| crystal | space group | system | theory | result |
|---|---|---|---|---|
| tetragonal Al5Pt4Rh (110) surface | P4/m, tetragonal | 9.5 Å thick film | PBEsol | work function Φ 4.6 eV |
| rhombohedral NiFe4 (10-11) surface | R-3m, rhombohedral | 8.4 Å thick film | r2SCAN | average nearest-neighbour interatomic distance 2.456 Å; film thickness (nucleus to nucleus) 7.988 Å; min. internuclear distance 2.419 Å |
| monoclinic BaCs2I4 | C2/m, monoclinic | - | LAK | hole conductivity effective mass (directional harmonic mean) 1.001 m0 |
| tetragonal TlKCl2 | P4/mmm, tetragonal | Rb at the K position, substitution level 1/8 | PET-MAD-S 1.6 (machine-learned potential) | substitution energy E_sub 0.0 eV |